Simulation summary

Formula, Symmetry, System, Theory, Remark, Electron effective mass [m_e]
Cd₂Hg₂Zn₄SeS₇, Pm, applied [010]–[001] shear of +4.5%, DFT (r2SCAN), -, 0.13
C2H6Zn, P21/c, -, HSE06+D3, doubtful, 1.35
elemental chlorine, Cmce, +2.25% strain applied along the [100] axis, HSE06+D3, -, 3.52
Ba₂MnP₂O₈, C2/m, "+1.6% (001) biaxial strain, out-of-plane dimension fixed", hybrid DFT (HSE06), -, 0.86
CH₃Cl₃Sn, Pnma, at 2 GPa, vdW-DF-cx, -, 0.73
CaSbSe3, R-3, -, r2SCAN+D3(BJ), -, 0.66
C4H8N2S2, C2/c, at 6 GPa, rVV10, -, 1.79
Li₂MgC₂O₆, R-3, -, DFT (r2SCAN), -, 1.88
C₆H₄N₂Se, P2₁/c, at 3 GPa, SOGGA11, doubtful, 3.90
In3Al4As6Sb, Imm2, on the lattice of Ga3Al4As6Sb, DFT (r2SCAN), -, 0.19
BeHg₂ZnTe₄, P-4m2, -, MGGAC, -, 0.15
CdZn4SeTe4, Cm, +1.2% shear strain between [0001] and [1-100], DFT (PBEsol), doubtful: it relaxed to a cell whose proportions differ from the given one's by over 8%, 0.08